calcite-type scandium orthoborate, ε$_{biax}$ = +1% in the (11-20) plane
functional: PBE
remark: doubtful
hole effective mass m$_{h}$* harmonically averaged over directions: 1.652 m_e

Rb$_{2}$LiRhBr$_{6}$ [P-3m1, #164]
functional: PBEsol
remark: doubtful
hole effective mass m$_{h}$* harmonically averaged over directions: 2.355 m_e

InVN$_{2}$Cl$_{2}$ [Cm, #8]
functional: PBE+rVV10L
remark: doubtful
hole effective mass m$_{h}$* harmonically averaged over directions: 2.530 m_e

NaLaHf$_{2}$O$_{6}$ [Cmmm, #65]
functional: PBE
remark: doubtful
hole effective mass m$_{h}$* harmonically averaged over directions: 1.599 m_e

PbHgSeTe [R3m, #160]
functional: PBE+D3(BJ)
hole effective mass m$_{h}$* harmonically averaged over directions: 0.575 m_e

beta-gallium monoselenide [P6$_{3}$/mmc, #194], ε$_{biax}$ = -2.4% in the (0001) plane
functional: PBE+D3(BJ)
hole effective mass m$_{h}$* harmonically averaged over directions: 0.280 m_e
elastic strain energy: 11.07 meV/atom
⟨σ$_{∥}$⟩ (tension positive): -2.965 GPa
experiment: unstrained GaSe (hexagonal, P63/mmc): hole mass 0.2 m_e (along c)

Li$_{2}$ScAsS$_{4}$ [C2/m, #12]
functional: PBEsol
hole effective mass m$_{h}$* harmonically averaged over directions: 0.730 m_e

GeZrO$_{4}$ [P2$_{1}$/m, #11]
functional: PBE
remark: doubtful
hole effective mass m$_{h}$* harmonically averaged over directions: 2.939 m_e